Relaxed structures from a DFT study of the aqueous oxidation of the Ge-Ge bond of Ge(GeH3)3-GeH3 (a cluster model of germanium) by H2O2 with HCl; 3 further explicit waters, its parts already together, one-step oxidation

They can include metastable forms and fragments. Learned potentials proposed many of the starting structures.

The reactants' complex (1 Cl, 5 Ge, 21 H and 5 O atoms, singlet), relaxed in B3LYP-D4 in a continuum of water:
32
pbc="F F F"
Ge -0.913 0.565 -2.17
Ge 1.406 1.077 -1.612
Ge 1.622 1.546 0.771
Ge 2.807 -0.846 -2.147
Ge 2.141 3.021 -2.887
O 0.401 -2.459 1.825
O -0.084 -2.142 0.513
Cl -0.847 -0.646 4.007
O -2.184 0.949 1.655
O -3.26 -2.329 2.946
O -2.607 -1.358 0.674
H -1.173 0.835 -3.669
H -1.889 1.439 -1.353
H -1.24 -0.916 -1.895
H 2.992 2.185 1.084
H 1.496 0.25 1.597
H 0.519 2.522 1.241
H 4.299 -0.532 -1.901
H 2.422 -2.054 -1.264
H 2.643 -1.264 -3.625
H 2.035 2.754 -4.404
H 3.611 3.365 -2.562
H 1.276 4.256 -2.558
H -0.049 -1.801 2.427
H 0.527 -1.449 0.194
H -1.541 1.469 1.145
H -1.69 0.62 2.446
H -2.483 -0.371 0.968
H -2.53 -1.885 3.446
H -3.102 -3.281 3.05
H -1.668 -1.687 0.53
H -2.937 -1.834 1.529

The products' complex (1 Cl, 5 Ge, 21 H and 5 O atoms, singlet), relaxed in B3LYP-D4 in a continuum of water:
32
pbc="F F F"
Ge -2.368 1.517 -0.446
Ge -1.518 -0.119 1.156
Ge -2.841 -2.176 1.231
Ge -1.067 0.838 3.363
Ge 1.259 -1.868 1.191
O 0.317 -0.603 -2.073
O 0.151 -0.596 0.458
Cl 3.517 1.878 -2.211
O 1.719 1.784 0.457
O 0.489 1.81 -2.946
O 2.808 -1.14 -2.422
H -3.732 2.029 0.056
H -2.554 0.874 -1.833
H -1.402 2.711 -0.572
H -2.909 -2.82 -0.169
H -2.214 -3.185 2.213
H -4.271 -1.845 1.702
H -0.819 -0.264 4.412
H 0.171 1.753 3.296
H -2.286 1.673 3.806
H 1.139 -1.716 2.713
H 0.756 -3.231 0.693
H 2.651 -1.515 0.654
H 0.293 0.37 -2.399
H 3.154 -0.214 -2.346
H 0.2 -0.592 -1.044
H 1.183 0.965 0.412
H 2.272 1.773 -0.352
H 0.021 2.445 -2.379
H 1.451 1.96 -2.762
H 1.288 -0.899 -2.229
H 3.143 -1.598 -1.633
